First-principles data

We ran PET-OMAD-S (machine-learned potential) on a neutral Ca interstitial in CaC6 [P63/mmc] (42-atom cell, Ca-rich) (remark: doubtful: the cell, or its vacuum, may be too small for this result) and found that its E_f is 0.38 eV. When the neutral niobium vacancy (Vac(Nb)) in Ta₂Nb₂VN₅ [#187] (40-atom supercell, elemental reference states) is calculated with GGA-PBEsol, the E_f is 4.02 eV. We ran r2SCAN+rVV10 on the neutral titanium vacancy (V(Ti)) in CaTi₂Ga₄ [#139] (28-atom supercell, elemental reference states) and found that its E_f is 1.84 eV. When the neutral rhodium vacancy (V(Rh)) in YRhBi₂ [#129] (32-atom supercell, elemental reference states) is calculated with r2SCAN+SOC (remark: doubtful: it includes the strain energy of another functional's geometry), the E_f is 0.01 eV. When the neutral silicon vacancy (V(Si)) (5-fold site) in ThOsSi₃ [#107] (25-atom supercell, elemental reference states) is calculated with r²SCAN, the E_f is 1.88 eV. We ran GGA-PBEsol on the neutral gold vacancy (V(Au)) in BaAuZn₂Ga [#107] (25-atom supercell, elemental reference states) and found that its E_f is 1.71 eV. We ran AM05 on the neutral lanthanum vacancy (V(La)) (7-fold site) in La₃Zn₂Sn₂ [#71] (35-atom supercell, elemental reference states) (remark: doubtful: it includes the strain energy of another functional's geometry) and found that its E_f is 3.18 eV. When the neutral sodium vacancy (V(Na)) in NaMnO₄ [#14] (24-atom supercell, elemental reference states) is calculated with HSE06, the E_f is 5.78 eV.